| Formula | Space group | System | Theory | Result |
|---|---|---|---|---|
| SiS2 | P21/c | - | r²SCAN+rVV10 | elastic constant C$_{44}$ 26.8 GPa; elastic constant C$_{55}$ 7.7 GPa; elastic constant C$_{66}$ 11.0 GPa; elastic constant C$_{15}$ 3.9 GPa; elastic constant C$_{25}$ -5.4 GPa; elastic constant C$_{35}$ -12.1 GPa |
| Y$_{4}$Pt$_{3}$Ag | Pm | - | r2SCAN meta-GGA | shortest Y–Pt distance 2.85 Å; shortest Pt–Ag distance 2.86 Å |
| V$_{4}$W$_{3}$ | I4/mmm | - | r2SCAN meta-GGA | NN V–V separation 2.63 Å; shortest V–W distance 2.65 Å |
| Mg$_{9}$Sn$_{5}$ | R$\bar{3}$ | recoil-free γ-ray resonance absorption by tin-119 | r2SCAN meta-GGA | average isomer shift relative to CaSnO$_{3}$ or SnO$_{2}$ 1.91 mm/s |
| K₃NdSi₂O₇ | P6₃/mcm, No. 193 | - | r2SCAN meta-GGA | CBM effective mass 0.59 mₑ |
| K$_{3}$IrF$_{7}$ | Cm | - | r2SCAN meta-GGA | hole eff. mass (b direction) 41 mₑ; effective hole mass 2° away from the [10$\bar{1}$] direction 41 mₑ |
| MgSc2HfO6 | R3 | - | r²SCAN + SOC | VB spin splitting 27 meV; conduction-band spin splitting Δ$_{c}$ 29 meV |
| SbSeBr | Pnma | - | r²SCAN+rVV10 | bulk elastic modulus 22 GPa |
| Rb2USi4O12 | P-1 | - | r2SCAN meta-GGA | shortest Si–O distance 1.58 Å; shortest U–O distance 1.82 Å; shortest Rb–O distance 2.94 Å |
| Cu3In2Cr4Se12 | C2/m | - | r2SCAN meta-GGA | saturation magnetisation μ_0M_s 0.26 T; spin polarization at E$_{F}$ 42 % |
| SnGeO3 | R-3 | - | r²SCAN+rVV10 | B/G 1.40; longitudinal wave velocity 4.14 km s⁻¹; shear wave velocity 2.50 km s⁻¹; Debye-averaged speed of sound 2.76 km s⁻¹; Debye temperature 337 K; glass limit of κ$_{lat}$ 0.85 W m⁻¹ K⁻¹ |
| ZrNi$_{4}$Al$_{2}$ | P2$_{1}$/m | - | r2SCAN meta-GGA | absorption cross section per particle volume (C$_{abs}$/V) for a small sphere immersed in water, 400 to 700 nm 15 μm²/μm³; absorption cross section per particle volume (C$_{abs}$/V) for a small sphere immersed in water, 700 to 1350 nm 5.2 μm²/μm³ |